Computed values

orthorhombic CuIrZr₂ (Pmc2₁, no. 26) was studied in DFT-r2SCAN, where its plasma energy ħω_p equals 2.89 eV, its rms Fermi velocity ⟨v_F²⟩^(1/2) equals 2.94 ×10⁵ m/s, its ρλ equals 18.7 ×10⁻¹⁶ Ω m², its min. plasma freq. equals 2.18 eV, its ωp,max equals 3.46 eV and its resistivity × MFP along the best axis equals 13.8 ×10⁻¹⁶ Ω m². Within DFT-r2SCAN, orthorhombic Rh₅Si₃ (Pbam, no. 55) is found to have a plasma energy ħω_p of 2.74 eV, an rms Fermi velocity ⟨v_F²⟩^(1/2) of 2.70 ×10⁵ m/s, a ρλ of 19.4 ×10⁻¹⁶ Ω m², a min. plasma freq. of 2.11 eV, an ωp,max of 3.02 eV and a resistivity × MFP along the best axis of 16.4 ×10⁻¹⁶ Ω m². Within DFT-r2SCAN, hexagonal Nb₃MnS₆ (P6₃22, no. 182) is found to have a plasma energy ħω_p of 2.11 eV, an rms Fermi velocity ⟨v_F²⟩^(1/2) of 3.11 ×10⁵ m/s, a ρλ of 35.6 ×10⁻¹⁶ Ω m², a min. plasma freq. of 1.15 eV, an ωp,max of 2.46 eV and a resistivity × MFP along the best axis of 26.1 ×10⁻¹⁶ Ω m². Within DFT-r2SCAN, Cu4Au3Zn2 (P-1) is found to have a plasma energy ħω_p of 8.02 eV, an rms Fermi velocity ⟨v_F²⟩^(1/2) of 11.3 ×10⁵ m/s, a ρλ of 8.88 ×10⁻¹⁶ Ω m², a min. plasma freq. of 7.47 eV, an ωp,max of 8.46 eV and a resistivity × MFP along the best axis of 8.07 ×10⁻¹⁶ Ω m². rhombohedral PaCs₆O₆ (R-3, no. 148) was studied in r²SCAN+rVV10, where its plasma energy ħω_p equals 0.84 eV, its rms Fermi velocity ⟨v_F²⟩^(1/2) equals 1.12 ×10⁵ m/s, its ρλ equals 83.3 ×10⁻¹⁶ Ω m², its min. plasma freq. equals 0.77 eV, its ωp,max equals 0.96 eV and its resistivity × MFP along the best axis equals 67.2 ×10⁻¹⁶ Ω m². rhombohedral ZnCo₃Sc₂ (R-3m, no. 166) was studied in DFT-r2SCAN, where its plasma energy ħω_p equals 4.24 eV, its rms Fermi velocity ⟨v_F²⟩^(1/2) equals 4.08 ×10⁵ m/s, its ρλ equals 12.4 ×10⁻¹⁶ Ω m², its min. plasma freq. equals 3.74 eV, its ωp,max equals 5.09 eV and its resistivity × MFP along the best axis equals 9.63 ×10⁻¹⁶ Ω m². tetragonal Au₄Y₅La (P4/mmm, no. 123) was studied in DFT-r2SCAN, where its plasma energy ħω_p equals 4.05 eV, its rms Fermi velocity ⟨v_F²⟩^(1/2) equals 4.60 ×10⁵ m/s, its ρλ equals 14.7 ×10⁻¹⁶ Ω m², its min. plasma freq. equals 2.90 eV, its ωp,max equals 4.51 eV and its resistivity × MFP along the best axis equals 11.9 ×10⁻¹⁶ Ω m². Within DFT-r2SCAN, tetragonal Ni₂YP₂ (P4/nmm, no. 129) is found to have a plasma energy ħω_p of 3.98 eV, an rms Fermi velocity ⟨v_F²⟩^(1/2) of 5.32 ×10⁵ m/s, a ρλ of 17.4 ×10⁻¹⁶ Ω m², a min. plasma freq. of 3.01 eV, an ωp,max of 4.38 eV and a resistivity × MFP along the best axis of 14.0 ×10⁻¹⁶ Ω m². Within DFT-r2SCAN, BaCa2 (Immm) is found to have a plasma energy ħω_p of 2.01 eV, an rms Fermi velocity ⟨v_F²⟩^(1/2) of 2.86 ×10⁵ m/s, a ρλ of 36.7 ×10⁻¹⁶ Ω m², a min. plasma freq. of 1.95 eV, an ωp,max of 2.14 eV and a resistivity × MFP along the best axis of 32.8 ×10⁻¹⁶ Ω m². Within DFT-r2SCAN, orthorhombic Sn₃Ca₂Sr₅N₂ (Cmmm, no. 65) is found to have a plasma energy ħω_p of 1.20 eV, an rms Fermi velocity ⟨v_F²⟩^(1/2) of 3.77 ×10⁵ m/s, a ρλ of 142 ×10⁻¹⁶ Ω m², a min. plasma freq. of 0.54 eV, an ωp,max of 1.59 eV and a resistivity × MFP along the best axis of 83.2 ×10⁻¹⁶ Ω m². Within DFT-r2SCAN, orthorhombic Co₅Fe₂Ge (Pbam, no. 55) is found to have a plasma energy ħω_p of 4.61 eV, an rms Fermi velocity ⟨v_F²⟩^(1/2) of 4.06 ×10⁵ m/s, a ρλ of 12.4 ×10⁻¹⁶ Ω m², a min. plasma freq. of 4.32 eV, an ωp,max of 4.94 eV and a resistivity × MFP along the best axis of 10.8 ×10⁻¹⁶ Ω m². Within DFT-r2SCAN, orthorhombic Ti₃C (Immm, no. 71) is found to have a plasma energy ħω_p of 3.49 eV, an rms Fermi velocity ⟨v_F²⟩^(1/2) of 2.73 ×10⁵ m/s, a ρλ of 11.7 ×10⁻¹⁶ Ω m², a min. plasma freq. of 3.04 eV, an ωp,max of 4.22 eV and a resistivity × MFP along the best axis of 8.18 ×10⁻¹⁶ Ω m².